## MoTe2, sheet
DFT-LDA results
theoretical min. direct gap: 1.161 eV

## dibismuth tritelluride (Bi₂Te₃), sheet, bilayer, one layer rotated by 180°, Te directly above Te
HSE results
theoretical min. direct gap: 1.359 eV

## ordered GaTe₀.₅Se₀.₅, sheet, bilayer, 180° twist, Se above a hollow site
PBE+D3(BJ) results
theoretical min. direct gap: 0.994 eV

## SnS2, sheet, two layers, turned 180°, S over S
DFT-LDA results
theoretical min. direct gap: 1.539 eV

## BiSbSeTe₂, sheet, parallel bilayer, Te-on-Te stacking
PBE+D3 results
theoretical min. direct gap: 0.734 eV

## InGaS2, sheet, two layers, turned 180°, S over a hollow
HSE results
theoretical min. direct gap: 2.405 eV

## InS, sheet
HSE results
theoretical min. direct gap: 2.858 eV

## HfSe2, sheet, two layers, parallel, Se over a deeper Se
PBE+D3(BJ) results
theoretical min. direct gap: 1.410 eV

## SnBiSbS₄, sheet, bilayer, one layer rotated by 180°, S directly above S
PBE0@PBE results
theoretical min. direct gap: 1.659 eV

## cadmium diiodide (CdI₂), sheet
HSE results
theoretical min. direct gap: 3.657 eV

## gallium monoselenide (GaSe), sheet, bilayer, 180° twist, Se above a hollow site
PBE+D3(BJ) results
theoretical min. direct gap: 1.507 eV

## SnSSe, sheet, parallel bilayer, S-on-S stacking
r2SCAN+D3(BJ) results
theoretical min. direct gap: 1.539 eV

## HgGeSe₂, sheet, bilayer, one layer rotated by 180°, Se directly above Se
HSE results
remark: doubtful: the smearing may have much effect on the result
theoretical min. direct gap: 0.319 eV

## ZrSSe, sheet, parallel-stacked bilayer, S on top of Se
HSE06@PBE results
theoretical min. direct gap: 2.217 eV

## WSeTe, sheet, bilayer, 180° twist, Se above a hollow site
HSE results
theoretical min. direct gap: 1.405 eV

## MoSSe, sheet, bilayer, 180° twist, S above a hollow site
HSEsol results
theoretical min. direct gap: 1.631 eV

## zirconium nitride bromide (ZrNBr), sheet
HSE results
theoretical min. direct gap: 3.148 eV

## PtSSe, sheet, bilayer, one layer rotated by 180°, Se directly above Se
HSE results
theoretical min. direct gap: 1.839 eV

## molybdenum(IV) selenide (MoSe₂), sheet
GLLB-SC results
theoretical min. direct gap: 2.076 eV

## BiSbSTe₂, sheet
HSE results
theoretical min. direct gap: 1.549 eV

## Sb₂SeTe₂, sheet
HSE06@PBE results
theoretical min. direct gap: 1.212 eV

## BiInSeTe₂, sheet, parallel-stacked bilayer, Te on top of Se
DFT-LDA results
theoretical min. direct gap: 0.509 eV

## lead dibromide (PbBr₂), sheet
HSE06@PBE results
theoretical min. direct gap: 4.030 eV

## AsSbSe2Te, sheet, two layers, turned 180°, Se over Te
HSE03 results
theoretical min. direct gap: 0.789 eV